Calculations on triclinic Cu12 Ir1 Ni1 (P-1, No. 2) with DFT-r2SCAN yield a crystal density of 10.35 g/cm³, an average distance from each atom to its closest neighbor of 2.517 angstrom, a lattice parameter a of 4.393 angstrom, a lattice constant b of 5.091 angstrom, a length of lattice vector c of 8.030 angstrom and a mean separation ⟨d⟩ between nickel and its 12 closest neighbors of 2.542 angstrom.
With DFT-r2SCAN, we obtain for orthorhombic ordered HfCuSn0.5Si0.5As0.5P0.5 (I212121, No. 24) a crystal density of 9.271 g/cm³, an average distance from each atom to its closest neighbor of 2.576 angstrom, a lattice parameter a of 5.254 angstrom, a lattice constant b of 5.260 angstrom, a length of lattice vector c of 19.10 angstrom and a mean separation ⟨d⟩ between arsenic and its 8 closest neighbors of 2.638 angstrom.
With DFT-r2SCAN, we obtain for monoclinic Br1 I2 Pt1 (C2/c, No. 15) a crystal density of 6.586 g/cm³, an average distance from each atom to its closest neighbor of 2.566 angstrom, a lattice parameter a of 6.946 angstrom, a lattice constant b of 11.91 angstrom, a length of lattice vector c of 13.14 angstrom and a cell angle beta (conventional cell) of 101.3 deg.
Calculations on cubic ordered Ba0.75Sr0.25Po (Pm-3m, No. 221) with DFT-HSE06 yield a crystal density of 6.179 g/cm³, an average distance from each atom to its closest neighbor of 3.553 angstrom, a lattice parameter a of 7.106 angstrom, a mean separation ⟨d⟩ between barium and its 6 closest neighbors of 3.553 angstrom and a mean separation ⟨d⟩ between strontium and its 6 closest neighbors of 3.553 angstrom.
Calculations on monoclinic Ag1 Au1 In2 Ni6 (Cm, No. 8) with DFT-PBEsol yield a crystal density of 10.80 g/cm³, an average distance from each atom to its closest neighbor of 2.494 angstrom, a lattice parameter a of 12.32 angstrom, a lattice constant b of 4.888 angstrom, a length of lattice vector c of 4.648 angstrom and a cell angle beta (conventional cell) of 103.2 deg.
With DFT-r2SCAN, we obtain for orthorhombic P1 S1 Sb2 Sc4 (Cmmm, No. 65) a crystal density of 4.560 g/cm³, an average distance from each atom to its closest neighbor of 2.780 angstrom, a lattice parameter a of 7.951 angstrom, a lattice constant b of 11.24 angstrom, a length of lattice vector c of 3.964 angstrom and a mean separation ⟨d⟩ between antimony and its 6 closest neighbors of 2.809 angstrom.
Calculations on cubic Ir12 Sc3 V1 (Im-3m, No. 229) with DFT-r2SCAN yield a crystal density of 17.43 g/cm³, an average distance from each atom to its closest neighbor of 2.709 angstrom, a lattice parameter a of 7.801 angstrom, a mean separation ⟨d⟩ between vanadium and its 12 closest neighbors of 2.697 angstrom and a mean separation ⟨d⟩ between scandium and its 12 closest neighbors of 2.779 angstrom.
With DFT-r2SCAN, we obtain for orthorhombic ordered Ta0.75Nb0.25Pt2 (Immm, No. 71) a crystal density of 18.79 g/cm³, an average distance from each atom to its closest neighbor of 2.740 angstrom, a lattice parameter a of 4.797 angstrom, a lattice constant b of 8.434 angstrom, a length of lattice vector c of 9.595 angstrom and a mean separation ⟨d⟩ between tantalum and its 10 closest neighbors of 2.777 angstrom.
Calculations on orthorhombic GeTe (germanium monotelluride) (Pnma, No. 62) with rev-vdW-DF2 yield a crystal density of 6.216 g/cm³, an average distance from each atom to its closest neighbor of 2.987 angstrom and a mean separation ⟨d⟩ between germanium and its 3 closest neighbors of 2.987 angstrom. Measurements on GeTe (rhombohedral, low-temperature, R3m) find a density of 6.2 g/cm³ (experimental density).
With DFT-r2SCAN, we obtain for orthorhombic Ag8 Au2 Bi3 Sb1 Sn2 (Fmm2, No. 42) a crystal density of 10.81 g/cm³, an average distance from each atom to its closest neighbor of 2.989 angstrom, a lattice parameter a of 8.635 angstrom, a lattice constant b of 8.769 angstrom, a length of lattice vector c of 18.20 angstrom and a mean separation ⟨d⟩ between antimony and its 12 closest neighbors of 3.106 angstrom.
With DFT-PBEsol, we obtain for orthorhombic Co5 Ta3 Ti3 W1 (Imm2, No. 44) a crystal density of 11.67 g/cm³, an average distance from each atom to its closest neighbor of 2.583 angstrom, a lattice parameter a of 4.282 angstrom, a lattice constant b of 12.79 angstrom, a length of lattice vector c of 6.050 angstrom and a mean separation ⟨d⟩ between titanium and its 14 closest neighbors of 2.791 angstrom.
With DFT-HSE06, we obtain for BaSrMgSi2O7 (P21) a crystal density of 3.969 g/cm³, an average distance from each atom to its closest neighbor of 1.815 angstrom, a lattice parameter a of 5.289 angstrom, a lattice constant b of 8.128 angstrom, a length of lattice vector c of 8.125 angstrom and a cell angle beta (conventional cell) of 90.82 deg.